Simulation summary

Bi2SSe2 (R3m) | HSE06+D3(BJ) | E_form: -0.43 eV per atom
ordered PtGe0.5Sn0.5 (Fdd2) | DFT-r2SCAN | DOS within ~0.4 eV of E_F: 0.379 states/eV per atom | Hill-averaged shear modulus G_H: 44.11 GPa | isotropic Young's modulus in the Voigt–Reuss–Hill (VRH) scheme: 120.6 GPa | polycrystalline Poisson's ratio ν (Hill average): 0.367 | longitudinal wave velocity of the polycrystalline aggregate: 4.019 km/s | polycrystalline transverse sound velocity: 1.843 km/s
Ba2IrO6 (Fm-3m) | DFT-PBEsol | volume: 14.6 A^3/atom
CsBaI3 (Cmcm) | DFT-r2SCAN | hole effective mass m_h* harmonically averaged over directions: 1.380 m_0
MnPd5 (Amm2) | DFT-PBEsol | magnetic moment: 0.00 μB/atom
tetragonal calcium tungstate, under uniaxial strain of -3% in the [001] direction | evGW0@r²SCAN | calculated band gap: 6.54 eV
AuAlTe2 (I-42d) | DFT-r2SCAN | hole effective mass m_h* harmonically averaged over directions: 0.180 m_0 | Hill-averaged shear modulus G_H: 20.82 GPa | isotropic Young's modulus in the Voigt–Reuss–Hill (VRH) scheme: 55.55 GPa | elastic stiffness c11: 73.91 GPa | elastic stiffness c12: 46.40 GPa
GaAl2P2As (P3m1) | WC | calculated band gap: 1.17 eV
C14H24N2NiO15P4 (C2/c) | DFT-HSE06 | largest local spin magnetic moment μ_spin: 1.746 μB
C4Se6 (P21/c) | MGGAC (remark: doubtful) | conduction-band effective mass: 1.57 m_0
BaLaNSe (Pca21) | MACE-MPA-0 (machine-learned potential) | volume: 30.5 A^3/atom
Ga5Al2As5Sb2 (R3m), under uniaxial strain of +3% in the [0001] direction | PET-OMAD-S+D3(BJ) (machine-learned potential) | strain energy: 7.306 meV/atom | σ (uniaxial, tension positive): 3.271 GPa
iron(III) sulfide (P-31c) | DFT-r2SCAN (remark: doubtful) | total energy with respect to the C2/m structure: -26.92 meV/atom
Sc4SiSe2S (Fmmm) | DFT (LDA) | DOS within ~0.4 eV of E_F: 0.401 states/eV per atom
Ti3VN4 (Cmmm), (001) biaxial strain, ε = -2.25% | DFT-PBEsol | volume: 8.8 A^3/atom
MnPdP (Pmmn), spins parallel | DFT (LDA) | largest local spin magnetic moment μ_spin: 1.603 μB
ordered GaI0.5Br0.5 (C2/m) | HSE06+D3(BJ) | calculated band gap: 1.18 eV
InAl4NAs4 (R3m), at the lattice parameters of InAl4NP4 | DFT-PBEsol | DOS within ~0.2 eV of E_F: 0.092 states/eV per atom
Heusler CeAu2In | DFT-r2SCAN | E_form: -0.74 eV per atom
Mg2Ge3 (C2/m) | HSE12s | calculated band gap: 0.00 eV
Sr6ZnAl (Cmmm) | DFT-r2SCAN | unit-cell parameter a: 8.056 angstrom | b-axis length: 20.84 angstrom | lattice parameter c: 4.058 angstrom | calculated density: 3.013 g/cm3 | average nearest-neighbour interatomic distance: 3.563 angstrom
MnFe3PtNi (Pmm2), at 2.5 gigapascals | DFT-PBEsol (remark: doubtful) | magnetic moment: 0.94 μB/atom
Pt5FeZn4 (P4/mmm) | RPA@PBEsol (remark: doubtful: it includes the strain energy of another functional's geometry) | E_form: -0.58 eV per atom
α-O (C2/m), -4.5% biaxial strain in the (100) plane, other dimensions held | r²SCAN0 | largest local spin magnetic moment μ_spin: 0.851 μB
FeTa2TeS5 (Cm) | DFT-HSE06 | calculated band gap: 0.00 eV
Ta4Mn (I4/m) | DFT (LDA) | DOS within ~0.2 eV of E_F: 0.867 states/eV per atom
Mn6C2O (P42/mnm) | DFT-HSE06 (remark: doubtful: the cell isn't fully relaxed) | volume: 13.1 A^3/atom
β-InSe (P63/mmc), started as P63/mmc | PBEsol+D3(BJ) | volume: 28.5 A^3/atom
ScAuHg (P4/mmm) | TM | DOS within ~0.2 eV of E_F: 0.487 states/eV per atom
Ti2Ru2In (P4/mbm), at the lattice parameters of Ti2Ni2In | DFT-PBEsol (remark: doubtful: two programs disagree under PBEsol) | optical constant n at 589 nm: 2.888 | optical constant k at λ = 193 nm: 2.470
MgNiC2O6 (R-3) | BLYP | magnetic moment: 0.20 μB/atom
MgWS4 (P2/c) | DFT-r2SCAN | calculated density: 4.553 g/cm3 | average nearest-neighbour interatomic distance: 2.324 angstrom | unit-cell parameter a: 5.697 angstrom | b-axis length: 7.168 angstrom | lattice parameter c: 6.008 angstrom | conventional unit-cell parameter β: 90.70 °